{"formula": "wurtzite cadmium sulfide", "sg": "#186", "xc": "r2SCAN", "m.p. [K]": 1531, "experimental value": "melting point 1477 °C"}
{"formula": "BP (boron phosphide)", "case": "sheet", "xc": "PBEsol", "lowest Γ-point phonon frequency excluding acoustic modes (imaginary reported as negative) [cm^-1]": 299.8}
{"formula": "rhombohedral BaPbOS", "sg": "#160", "case": "uniaxial strain ε = +2% along [0001]", "xc": "PBE", "E_strained − E_unstrained [meV atom⁻¹]": 1.569, "longitudinal stress in uniaxial tension (+) or compression (−) [GPa]": 1.082}
{"formula": "trigonal Y2GaAlN4", "sg": "#156", "case": "at p = 3 GPa", "xc": "GW (G0W0 from PBE)", "calculated bandgap energy [eV]": 2.0}
{"formula": "hexagonal Ge3Si", "sg": "#186", "case": "biaxially strained by -1.6% in the (0001) plane", "xc": "PBEsol", "lowest Γ-point phonon frequency excluding acoustic modes (imaginary reported as negative) [cm^-1]": 49.19}
{"formula": "cubic CdZn3Se4", "sg": "#215", "xc": "GLLB-SC", "effective mass of electrons [m_e]": 0.12}
{"formula": "tetragonal LiHgH2", "sg": "#123", "case": "at p = 10 GPa", "xc": "PBEsol", "mean atomic volume [A^3/atom]": 10}
{"formula": "orthorhombic HfZrO4 (HZO)", "sg": "#65", "case": "uniaxial strain ε = +0.8% along [001]", "xc": "PBEsol", "E_strained − E_unstrained [meV atom⁻¹]": 0.860, "longitudinal stress in uniaxial tension (+) or compression (−) [GPa]": 2.930}